Calculated properties

r2SCAN+rVV10 gives Nb$_{2}$O$_{2}$(Se$_{2}$O$_{5}$)(SeO$_{3}$)$_{2}$ in Pc, #7 a volume per atom of 14 Å3/atom.
HSE06 with spin-orbit coupling where it matters, at 300 K gives beta-digallium triselenide an n-type DOS effective mass m$_{d}$* at the HSE06 level of 0.18 mₑ.
r2SCAN, averaged at 300 K, over all directions gives CaBi$_{4}$O$_{9}$ in P2/c, #13 a direction-averaged hole mass of 2.66 mₑ.
r2SCAN+rVV10 gives LiGe$_{2}$Te$_{3}$ in Pnma, #62 a formation energy of -0.3 eV per atom.